First-principles data

compound  space group  case  method  remark  result
anatase-phase TiO<sub>2</sub> with 4 Al substituted for Ti and 2 O atoms removed in a cell of 12 formula units  -  lowest arrangement found, stress-free, space group C2/c, the ideal anatase cell's axes a ≤ b, single domain at 0 K and fixed strain  DFT-PBEsol  the same calculation in r2SCAN+rVV10 missed its lab check  ΔD/(ε<sub>0</sub> ΔE) along b between E = ±1 MV/cm 19.7; induced dielectric polarization P<sub>ind</sub> (E ∥ b, 1 MV/cm) 1.66 μC/cm2; stored energy density U under an electric field of 1 MV/cm along b 0.83 J/cm³
an O vacancy holding one H in amorphous In-Ga-Zn oxide (In:Ga:Zn = 2:3:1)  -  charge -1, with H bonded to Zn at 1.70 Å, In at 1.91 Å, and 2.44 Å from the nearest O  DFT-r2SCAN  a learned potential made the glass; this method's wavenumbers just missed their lab check  maximum harmonic vibrational wavenumber of H 1302 cm^-1; Bader net charge on hydrogen -0.43 e
Ge  Fd-3m  ordered substitutional alloy with B occupying 1/16 of the Ge sites, neutral Ge15B cell of symmetry F-43m, in tension along [111], other stresses relaxed  DFT-r2SCAN  -  true tensile stress at 14.4% strain 14.5 GPa; true tensile stress at 15% strain 14.6 GPa; true tensile stress at 15.6% strain 14.5 GPa; true tensile stress at 16.2% strain 14.2 GPa; true tensile stress at 17.5% strain 13.9 GPa
CCH<sub>2</sub>CH<sub>2</sub>CCCH<sub>2</sub>CHC adsorbed on the Ir (211) facet  -  -  rev-vdW-DF2  this method missed its lab check  formation energy relative to CH<sub>4</sub>(g) and H<sub>2</sub>(g) 6.05 eV
CH₃CHF⁻ + CH₃ channel of dissociative attachment to CH₃CHFCH₃ in the gas phase  -  parent molecule: 2-fluoropropane  B2GP-PLYP-D3(BJ)//ωB97X-D3(BJ)  not checked against measurements  thermodynamic threshold energy at 0 K 3.81 eV
A-La<sub>2</sub>O<sub>3</sub>  -  silver dopant on a lanthanum site, in the growth that favours it most, with chemical potentials relative to the elements of 0 eV for Ag and -7.53 eV for La  r2SCAN with HSE06 band edges  not checked against measurements  E<sub>form</sub> at the VBM (q = -4) 15.59 eV; formation energy with the Fermi level at midgap 0.44 eV
conversion of surface-bound Me-amd and H<sub>2</sub>O<sub>2</sub> into surface-bound HMe-amd and OOH on copper (111)  -  HMe-amd: N,N'-dimethylacetamidine, Me-amd: N,N'-dimethylacetamidinate  harmonic transition-state theory on optB88-vdW//rev-vdW-DF2  the same calculation in rev-vdW-DF2 missed its lab check on barriers; a lower minimum lies just before the saddle  log10 of the site-normalized forward rate constant in s⁻¹ at unit coverages, 200 °C 12.1; log10 of the site-normalized forward rate constant in s⁻¹ at unit coverages, 300 °C 11.8; log10 of the site-normalized forward rate constant in s⁻¹ at unit coverages, 400 °C 11.6
a 5-layer stack of WS2 in AbA CaC AcA CbC BcB stacking  -  sites lettered from the bottom, anions in capitals  DFT (LDA)  not checked against measurements  interlayer spacing between layers 1 and 2 from the bottom (nearest atomic planes) 2.938 angstrom; interlayer spacing between layers 2 and 3 from the bottom (nearest atomic planes) 2.953 angstrom; interlayer spacing between layers 3 and 4 from the bottom (nearest atomic planes) 2.941 angstrom; interlayer spacing between layers 4 and 5 from the bottom (nearest atomic planes) 2.947 angstrom
Pd<sub>2</sub>SrP<sub>2</sub>  I4/mmm  r2SCAN structure  r2SCAN + SOC  -  product of bulk resistivity and electron mean free path for current along a, with constant mean free path 16.8 ×10⁻¹⁶ Ω m²; product of bulk resistivity and electron mean free path for current along c, with constant mean free path 10.2 ×10⁻¹⁶ Ω m²; ρλ product (constant mean free path, from the direction-averaged conductivity) 13.8 ×10⁻¹⁶ Ω m²
first-formed intermediate in the aqueous reaction of H<sub>2</sub>SO<sub>4</sub> with the In<sub>2</sub>O<sub>3</sub> model cluster In(OH)<sub>2</sub>(H<sub>2</sub>O)-OIn(OH)<sub>2</sub>(H<sub>2</sub>O) that cleaves the indium–oxygen bond  -  3 further explicit waters, etchant at 1 mol/L, its parts already together, a path on which the metal first binds the new group; at this point: with the bond whole and a new group other than water on the metal  ωB97M-V/SMD//B3LYP-D4  -  Wiberg index of the scissile In–O bond to the leaving group 0.37; IAO charge on the central In atom 1.57 e; intrinsic atomic orbital (IAO) charge of the departing oxygen -0.91 e
amorphous InGaZnO4 (cooled at 270 K/ps)  -  Zn atom (bonded to 4 O; 2.57 Å from the defect) at interstitial H (charge +1; as a hydroxyl; nearest metals Zn at 2.4 Å, Zn at 2.5 Å, Zn at 2.6 Å, Ga at 2.6 Å and In at 2.6 Å)  DFT-r2SCAN  not checked against measurements; a learned potential made the glass; without the cell's charged background, about 0.2 eV higher per unit of positive charge; with the core hole its sign may differ  Zn 1s binding energy shift in the initial-state approximation, relative to the Zn mean in the pristine film -0.23 eV; change in the atom's initial-state Zn 1s binding energy on introducing the defect -0.16 eV
the sublimation Zr2(C6H15NSi)2(NMe2)4(s) → Zr2(C6H15NSi)2(NMe2)4(g) (C6H15NSi has SMILES CC(C)(C)[Si](C)(C)[N-2])  -  molecular crystal, space group P21/c, 2 formula units per primitive cell  rev-vdW-DF2  this method missed its lab check on differences between like compounds  zero-point energy change on sublimation -3.7 kJ/mol